{"compound": "rhombohedral Li2TaSbO6", "space_group": "R3", "method": "LDA", "unit-cell edge length a [Å]": 5.084, "lattice constant c [Å]": 13.61}
{"compound": "Ta2W2GeSi7", "space_group": "Cm", "system": "As substituting for Ge, 1 in 4", "method": "PBEsol", "density of states N(E) averaged over approximately EF ± 0.4 eV [states/eV per atom]": 0.237}
{"compound": "(001)-oriented cubic MoAl12 surface", "space_group": "Im-3", "system": "7.5 Å thick", "method": "PBE", "WF [eV]": 4.1}
{"compound": "(0001)-oriented t-Te surface", "system": "15.9 Å thick", "method": "PBEsol", "γ_surf [J/m^2]": 0.5}
{"compound": "monoclinic Ge2N2O", "space_group": "Cm", "system": "neutral vacancy on the N sublattice, 30-atom supercell, referenced to the pure elements", "method": "PW91", "remark": "doubtful: it includes the strain energy of another functional's geometry", "formation energy [eV]": 2.5}
{"compound": "rutile GeO2", "space_group": "P42/mnm", "system": "(001) surface, 4.3 Å film", "method": "PBEsol", "EA [eV]": 6.3}
{"compound": "monoclinic TiNbCN", "space_group": "C2/m", "method": "PET-MAD-S 1.6 (machine-learned potential)", "bulk modulus [GPa]": 266}
{"compound": "(100)-oriented tetragonal BaHCl surface", "space_group": "P4/nmm", "system": "6.6 Å thick", "method": "PBE+D3", "remark": "doubtful: it includes the strain energy of another functional's geometry", "γ_surf [J/m^2]": 0.6}